DFT results

| compound | symmetry | theory | result |
|---|---|---|---|
| Zn2AlPN4 | I-42m | r2SCANh | theoretical least direct gap 4.13 eV; density 4.94 g/cm³; energy above competing phases 34 meV/atom |
| Cr2ScF7 | C2/m, #12 | r2SCAN+U | theoretical least direct gap 3.13 eV |
| AlNb3O6 | P6322 | r2SCAN meta-GGA | volume 11.0 Å³ per atom |
| Hf3GeO8 | I-42m, #121 | r2SCAN meta-GGA | density 9.43 g/cm³; energy above competing phases 12 meV/atom; cohesive energy 7.11 eV/atom |